Calculated properties

According to optB88-vdW//rev-vdW-DF2, the reaction Mo((CH3)3CN)2(N(CH3)2)2(g) + 6 AlH3(N(CH3)3)(g) → Mo(s) + 6 AlH2(N(CH3)2)(g) + 4 N(CH3)3(g) + 3 C2H6(g) (remark: this method missed its lab check, putting depositions too far uphill) has an electronic contribution to the reaction energy of 1.06 eV, a Gibbs free energy of reaction at 200 °C and 1 bar partial pressure of each gas of -3.47 eV, a Gibbs free energy of reaction at 300 °C and 1 bar partial pressure of each gas of -4.40 eV and a Gibbs free energy of reaction at 400 °C and 1 bar partial pressure of each gas of -5.32 eV.